{"formula": "monoclinic CrSeI", "sg": "P21/m, #11", "case": "2D sheet, 1L", "xc": "rVV10", "calculated electronic band gap [eV]": 0.88}
{"formula": "triclinic Fe3In2Si3", "sg": "P-1, #2", "xc": "PBE0", "calculated electronic band gap [eV]": 1.45}
{"formula": "monoclinic Sc5AsSe5", "sg": "C2/m, #12", "case": "(100) surface, 5.7 Å thick film", "xc": "HSE12s", "calculated electronic band gap [eV]": 0.00}
{"formula": "monoclinic Mg6InGa5", "sg": "C2/m, #12", "case": "(010) surface, 12.9 Å thick film", "xc": "r2SCAN+D3(BJ)", "calculated electronic band gap [eV]": 0.00}
{"formula": "tetragonal Rb2NiBr4Cl2", "sg": "I4/mmm, #139", "case": "(101) surface, 5.8 Å thick film", "xc": "r2SCAN", "calculated electronic band gap [eV]": 0.59}
{"formula": "orthorhombic ordered Ba0.25Sr0.75O2", "sg": "Pmm2, #25", "xc": "DD-RSH-CAM", "calculated electronic band gap [eV]": 6.69}
{"formula": "AlSiP3", "sg": "Pnma", "xc": "HSE12s", "calculated electronic band gap [eV]": 0.81}
{"formula": "orthorhombic La5FeAg2", "sg": "Pbam, #55", "case": "(100) surface, 9.1 Å thick film", "xc": "PBEsol", "calculated electronic band gap [eV]": 0.00}
{"formula": "trigonal tristrontium dibismuthide", "sg": "P-3m1, #164", "xc": "r2SCANh", "calculated electronic band gap [eV]": 1.02}
{"formula": "orthorhombic Ti3W4", "sg": "Fmm2, #42", "case": "(100) surface, 7.9 Å thick film", "xc": "HSE06", "calculated electronic band gap [eV]": 0.00}
{"formula": "orthorhombic MoIr2", "sg": "Pnma, #62", "case": "(100) surface, 9.5 Å thick film", "xc": "GAM", "calculated electronic band gap [eV]": 0.00}
{"formula": "tetragonal Ba2LaAu", "sg": "P4mm, #99", "case": "(110) surface, 13.8 Å thick film", "xc": "HSE06", "calculated electronic band gap [eV]": 0.00}